DFT results

DFT (LDA) gives wz-Al₀.₆₇Sc₀.₃₃N:Zn,Hf with 8.33% Zn and 8.33% Hf as percentages of all cation sites (unstressed single-domain crystal, disorder represented by a single Al₂₄Sc₁₆Hf₄Zn₄N₄₈ quasirandom cell) (remark: the same calculation in r2SCAN+rVV10 missed its lab check; functionals disagree widely) a d33,f piezo coefficient of a clamped thin film (c-axis direction) of 36.42 pm/V.

DFT (r2SCAN) gives wz-Al₀.₆₇Sc₀.₃₃N with a cation-site B concentration of 8.33% ((0001) layer biaxially strained by +2%, one quasi-random Al₂₈Sc₁₆B₄N₄₈ structure, one polar domain) (remark: the same calculation in r2SCAN+rVV10 missed its lab check) a piezoelectric modulus d33,f of a laterally clamped film along the surface normal of 17.00 pm/V.

DFT (LDA) gives polar orthorhombic (Pca21) Hf0.5Zr0.5O2 with Gd on 12.5% of the cation sites and compensating vacancies on 3.12% of the O sites ((111) film at -2% biaxial strain, one quasi-random Hf14Zr14Gd4O62 cell, single domain, axis 1 the long one and 3 along the polarization as counted from fluorite) (remark: not checked against measurements) a piezoelectric modulus d33,f of a laterally clamped film along the surface normal of -2.30 pm/V.

r2SCAN+rVV10 predicts that o-Hf₀.₅Zr₀.₅O₂ (Pca2₁, polar) ((011) thin film under -3% epitaxial strain, equal biaxial, one Hf₁₆Zr₁₆O₆₄ SQS supercell, single-domain, Cartesian 1 along the longest lattice vector of the polar cell, 3 along +P with fluorite as the zero of polarization) (remark: not checked against measurements) has a piezoelectric modulus d33,f of a laterally clamped film along the surface normal of -0.99 pm/V.

DFT (LDA) gives wz-GaN with a cation-site B concentration of 16.7% ((0001) layer biaxially strained by -1%, one quasi-random Ga₄₀B₈N₄₈ structure, one polar domain) (remark: the same calculation in r2SCAN+rVV10 missed its lab check; functionals disagree widely) a piezoelectric modulus d33,f of a laterally clamped film along the surface normal of -0.88 pm/V.

DFT (PBEsol) gives wz-AlN:Ca,Ti with 16.7% Ca and 16.7% Ti as percentages of all cation sites ((0001) layer biaxially strained by +3%, one quasi-random Al₃₂Ca₈Ti₈N₄₈ structure, one polar domain) (remark: the same calculation in r2SCAN+rVV10 missed its lab check) a piezoelectric modulus d33,f of a laterally clamped film along the surface normal of 15.01 pm/V.

DFT (r2SCAN) gives polar o-phase (Pca21) HfO₂ containing uncompensated O vacancies at a site concentration of 3.12% (single-domain (111)-oriented film, -2% biaxial strain, Hf₃₂O₆₂ supercell, axis 1 along the long axis, axis 3 along the polarization referenced to fluorite) (remark: not checked against measurements) a piezoelectric modulus d33,f of a laterally clamped film along the surface normal of -2.50 pm/V.

DFT (r2SCAN) gives wurtzite AlN with Lu on 8.33% of the cation sites ((0001) film at 0% biaxial strain, one quasi-random Al44Lu4N48 cell, single domain) (remark: the same calculation in r2SCAN+rVV10 missed its lab check) a piezoelectric modulus d33,f of a laterally clamped film along the surface normal of 5.01 pm/V.

DFT (PBEsol) gives barium-doped HfO₂ in the polar Pca2_1 phase, Ba on 3.12% of cation sites with compensating V_O on 1.56% of O sites ((001) thin film under -1% epitaxial strain, equal biaxial, one Hf₃₁BaO₆₃ SQS supercell, single-domain, Cartesian 1 along the longest lattice vector of the polar cell, 3 along +P with fluorite as the zero of polarization) (remark: not checked against measurements) a piezoelectric modulus d33,f of a laterally clamped film along the surface normal of -2.88 pm/V.

DFT (PBEsol) gives wz-Al₀.₇₅Sc₀.₂₅N with a cation-site La concentration of 8.33% ((0001) layer biaxially strained by +3%, one quasi-random Al₃₂Sc₁₂La₄N₄₈ structure, one polar domain) (remark: the same calculation in r2SCAN+rVV10 missed its lab check) a piezoelectric modulus d33,f of a laterally clamped film along the surface normal of 22.27 pm/V.

r2SCAN+rVV10 predicts that wurtzite AlN with Cr on 16.7% of the cation sites (stress-free, one quasi-random Al40Cr8N48 cell, single domain) (remark: this method missed its lab check; the gap is narrow, which makes responses unsure) has a d33,f piezo coefficient of a clamped thin film (c-axis direction) of 5.76 pm/V.

r2SCAN+rVV10 gives gadolinium-doped ZrO₂ in the polar Pca2_1 phase, Gd on 6.25% of cation sites with compensating V_O on 1.56% of O sites ((001) thin film under +3% epitaxial strain, equal biaxial, one Zr₃₀Gd₂O₆₃ SQS supercell, single-domain, Cartesian 1 along the longest lattice vector of the polar cell, 3 along +P with fluorite as the zero of polarization) (remark: not checked against measurements) a piezoelectric modulus d33,f of a laterally clamped film along the surface normal of -6.81 pm/V.